Computed values

W2Mo8Cr (C2/m) was studied in GGA-PBEsol, where its K$_0$ equals 285 GPa. Within GGA-PBEsol, Ca$_2$AgGaN (P2$_1$/m) is found to have a K$_0$ of 58 GPa. Within GGA-PBEsol, GaAlSTeSe (P1) is found to have a K$_0$ of 29 GPa. Within SevenNet-l3i5 (machine-learned potential), Sc$_8$Ir$_2$Cu$_3$AuIn$_2$ (Pm) is found to have a K$_0$ of 87 GPa. Ca$_2$Mg$_3$Ga (R$\bar{3}$m) was studied in PET-OMat-S (machine-learned potential), where its K$_0$ equals 31 GPa. Sc2Pt2Se7 (Fd-3m) was studied in PET-OMat-S (machine-learned potential), where its K$_0$ equals 86 GPa. ScAgCuIn (F-43m) was studied in PET-MAD-S 1.6 (machine-learned potential), where its K$_0$ equals 84 GPa. Within r²SCAN, Na$_3$Ag$_2$AuC$_6$ (C2/m) is found to have a K$_0$ of 45 GPa. Within SevenNet-0+D3(BJ) (machine-learned potential), KGeF2I (P21/m) (remark: doubtful: it relaxed to a cell whose proportions differ from the given one's by over 8%) is found to have a K$_0$ of 15 GPa. NbIr$_5$Ga$_4$ (P4/mmm) was studied in SevenNet-l3i5 (machine-learned potential), where its K$_0$ equals 231 GPa. Within PET-OMat-S (machine-learned potential), Sr4AgPtPd6Al8 (I-42m) is found to have a K$_0$ of 74 GPa. Within r²SCAN, RuCoNiCu2Al5 (Amm2) is found to have a K$_0$ of 166 GPa.